First-principles data

DFT-PBEsol run on SrAgTeBr in P4/nmm finished: volume = 27.0 Å³/atom
DFT-HSE06 run on Rb2CdSnTe4 in I-42m finished: volume = 37.8 Å³/atom
DFT (LDA) run on Pd2InPb3 in Fmm2 finished: volume = 21.5 Å³/atom
DFT-PBEsol run on HfZrIr6Ge8 in Cm finished: volume = 16.4 Å³/atom
DFT-PBEsol run on Y6RuGa2 in P-62m finished: volume = 24.7 Å³/atom
DFT-PBEsol run on PbBi2O6 in P-31m finished: volume = 15.9 Å³/atom
DFT-r2SCAN run on SrMg4Ge3 in P4/mmm finished: volume = 22.6 Å³/atom
MEAM (force field) run on V4Pd in Fmmm finished: volume = 14.1 Å³/atom
rVV10 run on MgMn2O8 in P-3m1 finished: volume = 13.8 Å³/atom
DFT-PBEsol run on Mn2Zn5 in C2/c (remark: not the ground state) finished: volume = 13.2 Å³/atom
DFT-PBEsol run on NbPdSi in Pnma finished: volume = 14.8 Å³/atom
DFT-r2SCAN run on Sc6Al2N in Fm-3m finished: volume = 19.4 Å³/atom
PET-OMat-S (machine-learned potential) run on Zr4MoGe3 in I4/mcm finished: volume = 18.6 Å³/atom
GAM run on Be2Ge2PSbAs2 in C2 finished: volume = 21.4 Å³/atom
PET-OMAD-S (machine-learned potential) run on La4Pd2Sn5 in C2/m finished: volume = 26.4 Å³/atom
r2SCAN+D3(BJ) run on HfZrS2Se2 in C2/m finished: volume = 24.1 Å³/atom